Calculated properties

We ran ωB97M-V//ωB97X-D3(BJ) on the gas-phase oxidative addition Rh(EtCp)(CO) + GeH4 → RhH(EtCp)(GeH3)(CO) (remark: this method missed its lab check on transition metals' reaction enthalpies) and found that its reaction enthalpy ΔHr (298 K) is -202.8 kJ mol⁻¹, its free enthalpy of reaction ΔrG at 100 °C and 1 bar is -142.6 kJ mol⁻¹, its free enthalpy of reaction ΔrG at 200 °C and 1 bar is -126.2 kJ mol⁻¹, its free enthalpy of reaction ΔrG at 300 °C and 1 bar is -110.0 kJ mol⁻¹ and its free enthalpy of reaction ΔrG at 400 °C and 1 bar is -93.8 kJ mol⁻¹. When an O dangling bond (backed by one Si) with added H near the interface of amorphous SiO2 on monolayer MoS2 (1.1 Å into the amorphous SiO2 from interface 1) is calculated with HSE06+D3(BJ) (remark: one site in one model; a lower structure may be missing; this method missed its lab check), the energy required to remove the H atom to a free neutral atom at fixed defect charge 0 is 5.32 eV, the binding energy (positive if bound) relative to a free H atom, Fermi level at mid-gap of monolayer MoS2 is 4.40 eV and the energy to remove the bound H as a free atom, with EF at the CBM of monolayer MoS2 is 3.34 eV. When the gas-phase abstraction Co(acac)2 + OH → Co(CH3C(O)CHC(CH2)O)(acac) + H2O (acac: acetylacetonate) is calculated with PBE0-D3(BJ)//ωB97X-D3(BJ) (remark: the same calculation in ωB97M-V missed its lab check on transition metals' reaction enthalpies), the reaction enthalpy ΔHr (298 K) is -100.7 kJ mol⁻¹. When a single Cl adatom on Al(110) is calculated with transition-state theory on RPBE with r2SCAN+rVV10's prefactor (remark: the same calculation in r2SCAN+rVV10 missed its lab check on barriers), the per-path rate constant for hopping in the lowest-barrier direction at 25 °C is 1.5e+09 s⁻¹, the per-path rate constant for hopping in the lowest-barrier direction at 100 °C is 6.2e+09 s⁻¹, the per-path rate constant for hopping in the lowest-barrier direction at 250 °C is 3e+10 s⁻¹ and the per-path rate constant for hopping in the lowest-barrier direction at 400 °C is 7.3e+10 s⁻¹. We ran r²SCAN on Mn substituting for Au at the (111) coherent twin boundary in Au (Fm-3m, cubic) and found that its Bader charge on Mn at the site closest to the fault plane is 1.11 e, its dNN(Mn), site closest to fault plane is 2.881 Å, its Bader charge of Mn far from the fault is 1.11 e, its Mn nearest-neighbour distance far from the fault plane is 2.882 Å and its relaxation volume at a bulk-like site far from the fault plane is -1.8 Å^3. When the band of the O-H stretch of OH bonded to B and Hf (mixed with the O-H stretch of weakly hydrogen-bonded OH bonded to Si; one mode per cell) at the reacting site after the step B-O-H* + HfCl4 → B-O-HfCl3* + HCl (earlier: BCl3 binds at O-H and loses Cl as HCl, then H2O replaces the grafted group's Cl with OH, releasing HCl (twice)) on Q³ α-cristobalite SiO2(101) surface (4.9 SiOH nm⁻²) (cell area 1.6 nm²) is calculated with r2SCAN+rVV10 (remark: the product may have lower forms), the mean bond distance of the stretching bonds is 0.964 Å, the interatomic force constant along the bond axis, from the Cartesian Hessian is 48.3 eV/Å² and the contribution of the assigned motion to the band is 58 %. We ran r²SCAN on a Si dangling bond (backed by three N) with P in place of the Si near the interface of Si3N4 on the polar faces of Al0.25Ga0.75N (1.0 Å into the amorphous Si3N4 from interface 2, the N face, (000-1), of Al0.25Ga0.75N against Si3N4) (remark: one site in one model; one charge is only metastable; the glass itself may hold the carrier; the same calculation in HSE06 missed its lab check) and found that its Fermi level position above the Al0.25Ga0.75N VBM where the stable charge state changes between -1 and -2 is 3.36 eV. We ran PBEsol ΔSCF on r2SCAN+rVV10 geometries on a surface Hf atom (bonded to 6 O; 1.5 Å below the adsorbate-free surface's top heavy atom) beside the adsorbed product of the step O-H* + (O)2HfCl2* → (O)3HfCl* + HCl (earlier: HfCl4 binds at O-H and loses Cl as HCl, then the grafted group loses Cl as HCl to another O-H) on hydroxylated monoclinic HfO2(001), with 7.6 bridging OH per nm² (coverage 0.95 per nm²) (remark: its lab check passed, but had no case like this; its calibration, in a metal, may not carry over; the product may have lower forms; less sure for a transition metal in a compound) and found that its EB(Hf 4f7/2) (adsorbate-free surface E_vac = 0, calibrated to one experimental line) is 20.79 eV. We ran r2SCAN ΔSCF on r2SCAN+rVV10 geometries on an F atom (bonded to Ti of the surface) of reacted hexafluorobutadiene (split into C4F5 (on Ti) and F (on Ti)) on clean TiN(100) surface (adsorbed at a surface density of 0.86 × 10¹⁴ per cm²) (remark: not checked against measurements; other products may be lower) and found that its ΔEB(F 1s) + Φ(adsorbate-free surface), relative to gaseous C4F6 F bonded to C at 1.35 Å is -7.06 eV, its initial-state part of the F 1s shift (relative to F bonded to C in gaseous C4F6, F-C 1.35 Å, after adding the adsorbate-free surface's work function) is -3.80 eV and its final-state (screening) part of the F 1s shift (relative to F bonded to C in gaseous C4F6, F-C 1.35 Å, after adding the adsorbate-free surface's work function) is -3.26 eV. When a free-standing (011) film of 8 cation layers cut from polar orthorhombic (Pca21) ZrO2 (polar axis c, with 3 HCl taken up on each face per 38 Å² cell) is calculated with r2SCAN+rVV10 (remark: not checked against measurements; it may have no barrier to the lower form; only metastable), the interlayer relaxation between cation layers 1 and 2 relative to the bulk (numbered from the positive polar surface) is -3.7 %, the interlayer relaxation between cation layers 2 and 3 relative to the bulk (numbered from the positive polar surface) is 1.7 %, the interlayer relaxation between cation layers 3 and 4 relative to the bulk (numbered from the positive polar surface) is 1.7 %, the interlayer relaxation between cation layers 4 and 5 relative to the bulk (numbered from the positive polar surface) is -0.7 %, the interlayer relaxation between cation layers 5 and 6 relative to the bulk (numbered from the positive polar surface) is 3.0 % and the interlayer relaxation between cation layers 6 and 7 relative to the bulk (numbered from the positive polar surface) is 2.4 %. When the step Ir(acac)3* → Ir(CH3C(O)CC(CH3)O)(acac)2* + H* on the (211) face of iridium precovered by 5.5 NH adsorbates per nm² (1.82 nm² cell, acac: acetylacetonate) is calculated with RPBE//rev-vdW-DF2 (remark: the layer rearranges into a higher form than its reference, and a lower one may exist; the search may have missed a lower arrangement of the layer), the ΔEa,app (covered − clean), with gas-phase reference states is 1.55 eV. When outward diffusion of S at the Ni/Si-terminated NiSi(111) surface (axes b < a < c, 1.3 S atoms/nm², from its most stable site 2.15 to 4.3 Å deep to that up to 2.15 Å deep) is calculated with rev-vdW-DF2 (remark: not checked against measurements; a host atom moved far off its site; metastable, as a structure with a displaced host atom lies over 1 eV lower; the saddle leads to a state with a displaced host atom; not the effective barrier, as the route passes a lower minimum that would trap the atom), the energy of the saddle point relative to the starting site, without zero-point energy is 0.01 eV. When the band of the bend of OH bonded to Ga and In (the 3rd highest in wavenumber of 4 such; one mode per cell) at the reacting site before the step O-SiH2(NEt2)* + H2O → O-SiH2(OH)* + HNEt2 (earlier: SiH2(NEt2)2 binds at O-H and loses NEt2 as HNEt2) on a-InGaZnO4 (6.9 OH/nm²) (cell area 1.2 nm²) is calculated with GGA-PBEsol (remark: not checked against measurements; one small patch, and a learned potential made the glass; rough, from few k-points), the per-cell infrared absorption intensity summed over x and y in the surface plane is 140 km/mol. We ran a mean-field microkinetic model on optB88-vdW//rev-vdW-DF2 (worse than guessing on published processes) on thermal ALD of W on W(110) from WCl6, then SiH(CH3)3 (doses: 10 Pa for 2 s then 100 Pa for 10 s, with 5 s purges) (remark: this model missed its lab check; saturation is unsure, as dense layers rebuild the surface; no growth of W, with solid C favoured; that may be false, as this functional puts deposition too far uphill) and found that its net W atom uptake per ALD cycle at 100 °C is 0.00 atoms/nm², its net W atom uptake per ALD cycle at 200 °C is 0.00 atoms/nm², its net W atom uptake per ALD cycle at 300 °C is 0.00 atoms/nm² and its net W atom uptake per ALD cycle at 400 °C is 0.00 atoms/nm². When gaseous CuCp(PF3) (name: (cyclopentadienyl)(trifluorophosphine)copper) is calculated with G0W0@ωB97X-D3(BJ)//ωB97X-D3(BJ) (remark: not checked against measurements), the BE of occupied level 7 (levels counted from the highest, degeneracies grouped) is 13.6 eV, the BE of occupied level 8 (levels counted from the highest, degeneracies grouped) is 14.3 eV, the BE of occupied level 9 (levels counted from the highest, degeneracies grouped) is 16.2 eV, the BE of occupied level 10 (levels counted from the highest, degeneracies grouped) is 16.7 eV, the BE of occupied level 11 (levels counted from the highest, degeneracies grouped) is 17.4 eV and the BE of occupied level 12 (levels counted from the highest, degeneracies grouped) is 17.8 eV. We ran r2SCAN-D4//ωB97X-D3(BJ) on the gas-phase dissociative electron attachment e⁻ + AlMe2(hmds) → AlMe(hmds)⁻ + CH3 (hmds: bis(trimethylsilyl)amido) (remark: not checked against measurements) and found that its thermochemical threshold at 0 K is 2.34 eV. When MgZnO2(Pmc21):Ce_Mg 6.25%, 1.3×10²¹ cm⁻³ (ordered alloy, periodically repeated neutral dopants, lattice constants fixed at the undoped r2SCAN values, no SOC) is calculated with r²SCAN (remark: the same calculation in HSE06 missed its lab check; dopant states pin the Fermi level, so the carrier count is an estimate), the calculated bandgap shift upon doping, measured between the host-like band edges is 0.023 eV. We ran r2SCAN+rVV10 on the etch step (*N)2Si(OH)2 + HF(g) → (*N)SiF(OH)2 + *NH (HF breaking the Si-N back bond; once the site has reacted with 1 H2O; the site also has a dative bond to *NH2) on (0001) surface of β-Si3N4 terminated by NH2 (6.0 nm⁻²) and NH (6.0 nm⁻²) (1.50 nm² surface cell) (remark: includes the relief of any strain from the step before; other bonds change too) and found that its new Si-F bond length in the product is 1.61 Å and its new N-H bond length in the product is 1.01 Å. When CHNC(CH3)NCH* → CHNC(CH3)NC* + H* on Al/Ru-terminated RuAl(110) is calculated with RPBE//rev-vdW-DF2 (remark: not checked against measurements), the energy of reaction with all species adsorbed separately is -0.77 eV. When a chlorine–sodium defect pair (Cl_O–Na_Cu) in Cu2O (Pn-3m, cubic) (charge +1, atom: Cl with 3 Cu at 2.11 to 2.18 Å and 1 Na at 2.51 Å, part of the defect) is calculated with HSE06 ΔSCF on r2SCAN geometries (remark: such values missed their lab check, which had only other elements), the Cl 2p core-level binding energy shift relative to substitutional Cl on the O site in charge state +1 is -0.76 eV. When Pca2₁ ZrO2 with Y on 6.25% and V on 6.25% of the cation sites (σ = 0, Zr28Y2V2O64 SQS (one configuration), lowest path found for P reversal of 32 f.u., no constraint on the path) is calculated with r²SCAN (remark: not checked against measurements; the path passes a structure below both polar states; its saddle is one of uniform reversal), the barrier height for polarization switching is 0.9 meV per formula unit. We ran BEEF-vdW on rev-vdW-DF2 geometries on an ordered monolayer of the thiol C7H8S (R-SH → RS* + ½ H2, R = benzyl) on clean Rh(111) (areal density 3.22 nm⁻², 1-molecule supercell) (remark: this kind of calculation missed its lab check; such changes were mostly too negative) and found that its overlayer-induced change in work function ΔW is -1.22 eV. We ran LC-ωPBE-D3(BJ)/SMD//B3LYP-D4 on aqueous Mo-O scission with F⁻ as the etching species (MoO2(OH)-OMoO2OH cluster for MoO3) (2 extra explicit H2O, [etchant] = 1 M, incoming ligand coordinates to the metal first) (remark: this method missed its lab check; the change with temperature is unreliable; the metal has fewer neighbors than in many solids, so may react far more easily than its film; the metal may hold too few waters; ωB97M-V's barriers on metals are below measured ones; forms with a further bridge, which can be much lower, were left out) and found that its log10 of the Eyring rate constant per bond (s⁻¹) at 80 °C and 1 M etchant is 6.5. We ran PBEsol ΔSCF on r2SCAN+rVV10 geometries on a surface Al atom (bonded to 5 O; 2.4 Å below the adsorbate-free surface's top heavy atom) beside intact adsorbed acetic acid on bare amorphous Al2O3 (coverage 0.90 per nm²) (remark: one small patch, and a learned potential made the glass; at best metastable, as a reacted form is lower) and found that its XPS chemical shift of Al 2p3/2 from the substrate component is 0.18 eV.